Calculated properties

Calculations on the etch step (*Si)2SiCl2 → the surface without it + SiCl2(g) (SiCl2 leaving; once the site has reacted with 1 HCl) on silicon (100)-(2×1) with a single hydrogen on each dimer atom (1.18 nm² supercell) with r2SCAN+rVV10 yield a ΔZPE of reaction with the products at infinite separation of -0.10 eV.